Simulation summary

surface reaction CHNH2_ads → NH2_ads + CH_ads over W(110) by RPBE//rev-vdW-DF2 (remark: not checked against measurements) -> reaction energy at infinite separation of the adsorbed species -1.55 eV
polar orthorhombic (Pca21) ZrO2 with Pb on 9.38% of the cation sites and compensating vacancies on 4.69% of the O sites, stress-free, one quasi-random Zr29Pb3O61 cell, uniform polarization reversal with oxygen crossing the cation planes, through Pbcm by HSE06 on r²SCAN+rVV10 geometries -> calculated bandgap energy (at the transition state) 3.86 eV
gaseous Hf(SH), name: (sulfanyl)hafnium by ωB97X-D3(BJ) (remark: the neutral has a lower form) -> harmonic vibrational frequency of mode 1 of 3 (ascending order) 339 cm-1, harmonic vibrational frequency of mode 2 of 3 (ascending order) 436 cm-1, harmonic vibrational frequency of mode 3 of 3 (ascending order) 2649 cm-1
initially bare Ge(100), with buckled dimers (p(2×2)), after adsorbing 3.1 O per nm², reaction H2O(g) → O(surface) + H2(g), 1.28 nm² cell by RPBE//r²SCAN+rVV10 (remark: r2SCAN+rVV10 missed its lab check on metals; a rebuilt layer, which a real surface needn't reach) -> avg. reaction energy, zero to current coverage 0.12 eV